* KAg₂F₃ [Cmc2₁, orthorhombic]: DFT-r2SCAN electron effective mass 0.57 m_e
* LaZn₅Ga₇ [Imm2, orthorhombic]: DFT-r2SCAN formation energy -0.14 eV/atom
* KBa2CrCl8 [P-1]: r2SCAN+U+rVV10 nearest neighbours (Cr–Cl) 2.34 Å, nearest neighbours (Ba–Cl) 2.97 Å, nearest neighbours (K–Cl) 3.04 Å
* CuCoGaO₄ [Imma, orthorhombic]: r2SCAN+U mean Bader basin volume (Cu) 7.7 Å³, mean Bader basin volume (Co) 10.9 Å³, mean Bader basin volume (Ga) 6.8 Å³, mean Bader basin volume (O) 11.6 Å³
* Mg2[B2O4(OH)](OH) [P21/c]: DFT-r2SCAN bulk over shear modulus 1.74, longitudinal sound speed 8.34 km/s, transverse sound speed 4.76 km/s, mean sound speed 5.29 km/s, Debye temperature 773 K, minimum lattice thermal conductivity 2.4 W/(m K)
* CdTcO4Cl [C2/m]: DFT-r2SCAN field gradient Vzz (Cd) 5.35 ×10²¹ V/m², field gradient's asymmetry (Cd) 0.34, field gradient Vzz (Tc) 0.83 ×10²¹ V/m², field gradient's asymmetry (Tc) 0.59, quadrupole coupling size (Tc) 2.58 MHz, highest NQR line (Tc) 0.418 MHz
* ZrCu₃Si₂ [C2/m, monoclinic]: DFT-r2SCAN states at the Fermi level per eV per atom of its element (Zr 4d) 0.64, states at the Fermi level per eV per atom of its element (Cu 3d) 0.077, states at the Fermi level per eV per atom of its element (Si 3p) 0.21
* Sr₃Ca₂Si₂N₆ [C2/c, monoclinic]: DFT-r2SCAN electron effective mass 0.48 m_e
* Sc4CuC2Sb [P-6m2]: DFT-r2SCAN electrons per atom (filled shells, Sc 3d) 1.8, electrons per atom (filled shells, Cu 3d) 9.7, band centre from the Fermi level (filled shells, Cu 3d) -3.12 eV, electrons per atom (filled shells, C 2p) 3.5, band centre from the Fermi level (filled shells, C 2p) -2.17 eV, electrons per atom (filled shells, Sb 5s) 1.7
* Rb₃CeTb₃Se₈ [R3̄m, rhombohedral]: r2SCAN+rVV10 nearest neighbours (Ce–Se) 2.87 Å, nearest neighbours (Tb–Se) 2.88 Å, nearest neighbours (Rb–Se) 3.42 Å
* BaNbF₆ [R3̄m, rhombohedral]: r2SCAN shifted to the HSE06 gap refractive index at long wavelengths 1.58, electronic permittivity 2.51, refractive index at 589 nm 1.62, birefringence at long wavelengths 0.030, birefringence at 589 nm 0.022, onset of direct absorption at 1 per μm 2.33 eV
* Rb2TaSBr5 [I4mm]: r2SCAN+rVV10 volume 31.2 Å³/atom
* rock-salt americium(III) nitride: DFT-r2SCAN volume 15.7 Å³/atom
* MgPdSn [Pnma, orthorhombic]: DFT-r2SCAN reflectance (450 nm) 47 %, reflectance (550 nm) 58 %, reflectance (633 nm) 66 %, reflectance (650 nm) 67 %
* Mg₂Ni₂Zn [P4/mbm, tetragonal]: DFT-r2SCAN states at the Fermi level 0.63 per eV per atom
* Sr₂Au₅Ga₂ [P4/mmm, tetragonal]: DFT-r2SCAN colour CIELAB (L*) 79, colour CIELAB (a*) 9, colour CIELAB (b*) -2, colour CIELAB (C*) 9